Calculated properties

We ran PET-OMat-S (machine-learned potential) on WMo2Pt2 [I4mm] and found that its shear modulus (Hill average) is 84.17 GPa, its Young's modulus (Hill average) is 227.8 GPa, its elastic constant C11 is 323.9 GPa, its elastic constant C12 is 252.4 GPa, its elastic constant C13 is 193.3 GPa and its elastic constant C33 is 399.4 GPa.

When orthorhombic Ba6MgZn2In3 [#71] is calculated with PET-OMat-S (machine-learned potential), the shear modulus (Hill average) is 12.24 GPa, the Young's modulus (Hill average) is 31.07 GPa, the Poisson's ratio (Hill average) is 0.269, the longitudinal speed of sound in a polycrystal is 2.835 km/s, the transverse speed of sound in a polycrystal is 1.593 km/s and the elastic Debye temperature is 157.0 K.

We ran MACE-MPA-0 (machine-learned potential) on tetragonal TaNi6As [#123] and found that its shear modulus (Hill average) is 67.29 GPa, its Young's modulus (Hill average) is 180.0 GPa, its elastic constant C11 is 261.6 GPa, its elastic constant C12 is 147.9 GPa, its elastic constant C13 is 147.2 GPa and its elastic constant C33 is 255.4 GPa.

When cubic In3S4 [#215] is calculated with PET-OMat-S (machine-learned potential), the shear modulus (Hill average) is 3.83 GPa, the Young's modulus (Hill average) is 10.95 GPa, the energy relative to the Fd-3m structure is 34.87 meV/atom, the Poisson's ratio (Hill average) is 0.430, the longitudinal speed of sound in a polycrystal is 2.830 km/s and the transverse speed of sound in a polycrystal is 0.993 km/s.

We ran PET-MAD-S 1.6 (machine-learned potential) on tetragonal Rb2CaBr2I2 [#139] (same cell size and shape as Rb2CaCl2I2) and found that its shear modulus (Hill average) is 7.44 GPa, its Young's modulus (Hill average) is 20.18 GPa, its elastic constant C11 is 62.68 GPa, its elastic constant C12 is 14.17 GPa, its elastic constant C13 is 8.09 GPa and its elastic constant C33 is 34.69 GPa.

When rhombohedral InGa2BSb4 [#160] is calculated with PET-OMat-S (machine-learned potential), the shear modulus (Hill average) is 23.91 GPa, the Young's modulus (Hill average) is 61.63 GPa, the elastic constant C11 is 79.16 GPa, the elastic constant C12 is 31.68 GPa, the elastic constant C13 is 28.55 GPa and the elastic constant C33 is 104.6 GPa.

We ran PET-OMat-S (machine-learned potential) on tetragonal ZrLiGe [#139] and found that its shear modulus (Hill average) is 44.97 GPa, its Young's modulus (Hill average) is 111.6 GPa, its elastic constant C11 is 128.2 GPa, its elastic constant C12 is 87.70 GPa, its elastic constant C13 is 27.67 GPa and its elastic constant C33 is 118.5 GPa.

We ran SevenNet-l3i5 (machine-learned potential) on orthorhombic Ni5In3 [#65] and found that its shear modulus (Hill average) is 32.87 GPa, its Young's modulus (Hill average) is 91.14 GPa, its Poisson's ratio (Hill average) is 0.386, its longitudinal speed of sound in a polycrystal is 4.396 km/s, its transverse speed of sound in a polycrystal is 1.893 km/s and its elastic Debye temperature is 261.5 K.

We ran PET-OMat-S (machine-learned potential) on tetragonal Sc2Ir11AuIn2 [#139] and found that its shear modulus (Hill average) is 96.08 GPa, its Young's modulus (Hill average) is 251.4 GPa, its elastic constant C11 is 369.6 GPa, its elastic constant C12 is 102.4 GPa, its elastic constant C13 is 182.7 GPa and its elastic constant C33 is 290.2 GPa.

When hexagonal Hf4SnC2As [#187] is calculated with MACE-MPA-0 (machine-learned potential), the shear modulus (Hill average) is 93.92 GPa, the Young's modulus (Hill average) is 235.9 GPa, the elastic constant C11 is 273.3 GPa, the elastic constant C12 is 107.3 GPa, the elastic constant C13 is 104.7 GPa and the elastic constant C33 is 268.7 GPa.

We ran GFN1-xTB (tight binding) on cubic WPd12 [#204] and found that its shear modulus (Hill average) is 41.32 GPa, its Young's modulus (Hill average) is 113.0 GPa, its elastic constant C11 is 196.4 GPa, its elastic constant C12 is 115.0 GPa, its elastic constant C44 is 41.73 GPa and its Poisson's ratio (Hill average) is 0.367.

When TaVNi8 [Pmmm] is calculated with SevenNet-l3i5 (machine-learned potential), the shear modulus (Hill average) is 56.89 GPa, the Young's modulus (Hill average) is 155.7 GPa, the Poisson's ratio (Hill average) is 0.369, the longitudinal speed of sound in a polycrystal is 5.251 km/s, the transverse speed of sound in a polycrystal is 2.395 km/s and the elastic Debye temperature is 353.6 K.

When rhombohedral In6GaSb7 [#146] is calculated with DFT (PBEsol), the shear modulus (Hill average) is 21.50 GPa, the Young's modulus (Hill average) is 55.43 GPa, the elastic constant C11 is 76.62 GPa, the elastic constant C12 is 29.76 GPa, the elastic constant C13 is 25.22 GPa and the elastic constant C33 is 81.34 GPa.

We ran PET-OMAD-S (machine-learned potential) on monoclinic GeSnSTe [#11] and found that its shear modulus (Hill average) is 25.53 GPa, its Young's modulus (Hill average) is 63.86 GPa, its Poisson's ratio (Hill average) is 0.251, its longitudinal speed of sound in a polycrystal is 3.618 km/s, its transverse speed of sound in a polycrystal is 2.086 km/s and its elastic Debye temperature is 236.3 K.

When rhombohedral TlInF6 [#148] is calculated with DFT-LDA, the shear modulus (Hill average) is 18.52 GPa, the Young's modulus (Hill average) is 50.89 GPa, the elastic constant C11 is 88.41 GPa, the elastic constant C12 is 55.11 GPa and the elastic constant C13 is 58.96 GPa.

We ran PET-OMat-S (machine-learned potential) on ZrFeCoIn [F-43m] and found that its shear modulus (Hill average) is 83.93 GPa, its Young's modulus (Hill average) is 210.4 GPa, its elastic constant C11 is 246.8 GPa, its elastic constant C12 is 90.27 GPa, its elastic constant C44 is 87.95 GPa and its Poisson's ratio (Hill average) is 0.254.

We ran SevenNet-0 (machine-learned potential) on triclinic W2Mo4AlGa [#1] and found that its shear modulus (Hill average) is 87.97 GPa, its Young's modulus (Hill average) is 236.6 GPa, its highest zone-centre vibration of the computed cell is 316.4 cm⁻¹, its energy relative to the Pmmm order is -2.026 meV/atom, its Poisson's ratio (Hill average) is 0.345 and its longitudinal speed of sound in a polycrystal is 5.719 km/s.

When monoclinic C18H19F2FeN6O3S2 [#9] is calculated with rVV10 (remark: doubtful: the run may have ended in a false, metastable or unconverged electronic or spin state), the shear modulus (Hill average) is 6.11 GPa, the Young's modulus (Hill average) is 16.42 GPa and the largest spin moment on one atom is 3.632 μB.

We ran PET-OMat-S (machine-learned potential) on AgPd7Al8 [Cm] and found that its shear modulus (Hill average) is 33.69 GPa, its Young's modulus (Hill average) is 91.90 GPa, its Poisson's ratio (Hill average) is 0.364, its longitudinal speed of sound in a polycrystal is 4.747 km/s, its transverse speed of sound in a polycrystal is 2.196 km/s and its elastic Debye temperature is 293.0 K.

We ran MACE-MPA-0 (machine-learned potential) on cubic TiNi2 [#227] and found that its shear modulus (Hill average) is 80.18 GPa, its Young's modulus (Hill average) is 209.1 GPa, its elastic constant C11 is 254.2 GPa, its elastic constant C12 is 139.7 GPa, its elastic constant C44 is 100.5 GPa and its Poisson's ratio (Hill average) is 0.304.

We ran PET-OMat-S (machine-learned potential) on NiRhF6 [P312] and found that its shear modulus (Hill average) is 35.15 GPa, its Young's modulus (Hill average) is 89.63 GPa, its elastic constant C11 is 99.51 GPa, its elastic constant C12 is 41.77 GPa, its elastic constant C13 is 50.28 GPa and its elastic constant C33 is 117.6 GPa.

When tetragonal Y2NBi [#129] is calculated with PET-MAD-S 1.6 (machine-learned potential), the shear modulus (Hill average) is 26.70 GPa, the Young's modulus (Hill average) is 71.30 GPa, the elastic constant C11 is 112.5 GPa, the elastic constant C12 is 104.7 GPa, the elastic constant C13 is 20.31 GPa and the elastic constant C33 is 140.5 GPa.

When ScPt6Ga [P4/mmm] is calculated with SevenNet-l3i5 (machine-learned potential), the shear modulus (Hill average) is 63.52 GPa, the Young's modulus (Hill average) is 172.3 GPa, the elastic constant C11 is 267.1 GPa, the elastic constant C12 is 169.3 GPa, the elastic constant C13 is 162.2 GPa and the elastic constant C33 is 278.9 GPa.

We ran r2SCAN+D3(BJ) on hexagonal boron trichloride [#176] (under 8 GPa) and found that its shear modulus (Hill average) is 24.43 GPa, its Young's modulus (Hill average) is 63.16 GPa, its elastic constant C11 is 102.8 GPa, its elastic constant C12 is 30.75 GPa and its elastic constant C13 is 28.51 GPa.

We ran DFT (PBEsol) on trigonal Ba2NiPtO6 [#156] and found that its shear modulus (Hill average) is 21.93 GPa, its Young's modulus (Hill average) is 59.71 GPa, its elastic constant C11 is 137.5 GPa, its elastic constant C12 is 50.31 GPa and its elastic constant C13 is 22.47 GPa.

When hexagonal chromium titanium aluminum carbide [#194] is calculated with PET-OMat-S (machine-learned potential), the shear modulus (Hill average) is 119.1 GPa, the Young's modulus (Hill average) is 285.1 GPa, the elastic constant C11 is 311.8 GPa, the elastic constant C12 is 69.81 GPa, the elastic constant C13 is 92.29 GPa and the elastic constant C33 is 277.8 GPa. Experiment gives it a shear modulus of 133 GPa (ceramic) and a Young's modulus of 315 GPa (ceramic).

When Pb2HgSSe2 [Cmc21] is calculated with SevenNet-l3i5 (machine-learned potential), the shear modulus (Hill average) is 11.78 GPa, the Young's modulus (Hill average) is 29.58 GPa, the Poisson's ratio (Hill average) is 0.256, the longitudinal speed of sound in a polycrystal is 2.160 km/s, the transverse speed of sound in a polycrystal is 1.237 km/s and the elastic Debye temperature is 133.3 K.

We ran SevenNet-l3i5 (machine-learned potential) on Sr2Li2TiSe5 [C2/m] and found that its shear modulus (Hill average) is 17.90 GPa, its Young's modulus (Hill average) is 46.14 GPa, its Poisson's ratio (Hill average) is 0.289, its longitudinal speed of sound in a polycrystal is 3.739 km/s, its transverse speed of sound in a polycrystal is 2.038 km/s and its elastic Debye temperature is 233.5 K.

When trigonal In2CF2 [#164] is calculated with r2SCAN meta-GGA, the shear modulus (Hill average) is 55.49 GPa, the Young's modulus (Hill average) is 145.6 GPa, the elastic constant C11 is 216.6 GPa, the elastic constant C12 is 78.10 GPa, the elastic constant C13 is 104.8 GPa and the elastic constant C33 is 159.8 GPa.

When CClN [I4mm] is calculated with MACE-MPA-0+D3(BJ) (machine-learned potential), the shear modulus (Hill average) is 6.58 GPa, the Young's modulus (Hill average) is 17.48 GPa, the elastic constant C11 is 21.63 GPa, the elastic constant C12 is 11.33 GPa, the elastic constant C13 is 8.47 GPa and the elastic constant C33 is 64.13 GPa.

When cubic HfPdNiAl [#216] is calculated with MACE-MPA-0 (machine-learned potential), the shear modulus (Hill average) is 18.66 GPa, the Young's modulus (Hill average) is 53.74 GPa, the elastic constant C11 is 158.4 GPa, the elastic constant C12 is 144.0 GPa, the elastic constant C44 is 34.58 GPa and the Poisson's ratio (Hill average) is 0.440.

We ran PET-MAD-S 1.6 (machine-learned potential) on HfMoSi3C5 [P3m1] and found that its shear modulus (Hill average) is 99.53 GPa, its Young's modulus (Hill average) is 256.6 GPa, its elastic constant C11 is 360.4 GPa, its elastic constant C12 is 108.3 GPa, its elastic constant C13 is 117.5 GPa and its elastic constant C33 is 422.4 GPa.